When neutral V(Ir) in Sr2IrGe (Amm2, no. 38) (32-atom cell, from the pure elements) is calculated with r²SCAN (remark: doubtful: it includes the strain energy of another functional's geometry), the formation energy is 1.01 eV.

We ran GGA-PBEsol on neutral V(N) (site 1 of 7) in Ga6AlN7 (Cm, no. 8) (28-atom cell, from the pure elements) and found that its formation energy is 3.69 eV.

We ran GGA-PBEsol on a neutral Pt vacancy (site 1 of 3) in La2Pt4Al3Sn (P-4m2) (30-atom cell, from the pure elements) and found that its formation energy is 2.08 eV.

We ran GGA-PBEsol on neutral V(Sb) (8-fold site) in La4Sb3O4 (C2, no. 5) (33-atom cell, from the pure elements) and found that its formation energy is 0.62 eV.